Computed values

Task: estimate the DFT (LDA) result for an IrPt(001) slab (I41/amd) (slab thickness = 7.8 Å).
Answer: vacuum work function 5.68 eV

Task: estimate the DFT-PBEsol result for a neutral Mg vacancy in KNaMg2Bi2 (P4mm) (24-atom cell) (remark: doubtful).
Answer: total spin magnetic moment of the cell 0.287 Bohr magnetons and largest local magnetic moment (spin contribution) 0.038 Bohr magnetons

Task: estimate the rev-vdW-DF2 result for a Cu2SnP2(11-20) slab (P-3m1) (slab thickness = 7.6 Å).
Answer: vacuum work function 4.76 eV

Task: estimate the DFT-PBEsol result for Cu(Pd) (8-fold site) in MgY2Pd3Al4 (P-4m2) (1 of 12 replaced).
Answer: DOS within ~0.4 eV of EF 0.584 states/eV per atom

Task: estimate the PET-OMat-S (machine-learned potential) result for Co3NiCu4 (P3m1).
Answer: E_f 0.10 eV/atom

Task: estimate the DFT-HSE06 result for Ni(Si) in X1-Lu2SiO5 (1 of 4 replaced).
Answer: ΔE_sub 8.40 eV

Q: What does DFT-r2SCAN give for a HfGeSi2O8(010) slab (Cmm2) (slab thickness = 9.5 Å)?
A: The ionization potential is 7.10 eV.

Task: estimate the SOGGA result for an Al2GeSe(110) slab (I-42d) (slab thickness = 8.1 Å).
Answer: ionization potential 4.91 eV

Task: estimate the DFT-r2SCAN result for PtNiSb4 (P2/m).
Answer: average volume per atom 22.5 A^3/atom

Task: estimate the SCAN+rVV10 result for Ta3Se4 (P63/m).
Answer: DOS within ~0.4 eV of EF 0.366 states/eV per atom

Q: What does DFT-PBEsol give for a slab model of the (110) surface of MgAgBi (~12 Å thick, outermost Ag replaced by Au)?
A: The DOS within ~0.2 eV of EF is 0.273 states/eV per atom.

Task: estimate the EAM (force field) result for Cu2Ag2Al3 (P1).
Answer: GH 37.54 GPa, Young's modulus (Voigt–Reuss–Hill average) 102.2 GPa, max. Γ phonon freq. (computed cell) 278.3 cm-1, mixing enthalpy with respect to R3 Ag4Al3 and R3 Cu4Al3 7.176 meV atom⁻¹, Poisson's ratio from the Hill-averaged bulk and shear moduli 0.361 and polycrystalline longitudinal sound velocity 5.167 km s⁻¹

Q: What does DFT-HSE06 give for a ZrPdAg(10-10) slab (P63/mmc) (slab thickness = 12.3 Å)?
A: The calculated E_gap is 0.00 eV.

Q: What does DFT-r2SCAN give for neutral O(i) in HfCo6As4 (P-6m2) (33 atoms per supercell)?
A: The DOS within ~0.4 eV of EF is 0.683 states/eV per atom.

Task: estimate the BEEF-vdW result for a HgZn3STe3(11-20) slab (P3m1) (slab thickness = 10.6 Å).
Answer: electron affinity (EA) 4.17 eV

Task: estimate the rSCAN result for CsRbK2Na4Se4 (I4mm) (remark: doubtful: it includes the strain energy of another functional's geometry).
Answer: mixing enthalpy with respect to P4mm RbKNa2Se2 and P4mm CsKNa2Se2 1.117 meV atom⁻¹